{"formula": "transition state of oxygen in-diffusion at the silicon-terminated TaSi₂(101̄2) surface", "case": "weakest-bound O_ads of 10 per cell (9.8 atoms nm⁻²), between its minimum-energy sites on the surface and in the first 2.15 Å below, coadsorbates staying on the surface", "xc": "rev-vdW-DF2", "remark": "a whole plane shifted sideways, so it may depend on the slab's size", "vibrational wavenumber of O in the frozen host (lower of two modes normal to the path) [1/cm]": 332, "higher frequency of the two O modes orthogonal to the reaction coordinate in a rigid host [1/cm]": 625}
{"formula": "excess oxygen atom in a-Ru₅₀Zr₅₀", "case": "most stable position in a single cell, zirconium neighbors at 2.09, 2.14, 2.16 and 2.17 Å", "xc": "DFT (r2SCAN)", "remark": "a most stable site has a host atom moved to another place, and a lower one may have been missed; a learned potential made the glass", "lowest of the three O vibrational frequencies with host atoms fixed [1/cm]": 309, "partial-Hessian vibrational frequency (only the O atom displaced, middle of three modes) [1/cm]": 366, "highest of the three O vibrational frequencies with host atoms fixed [1/cm]": 516}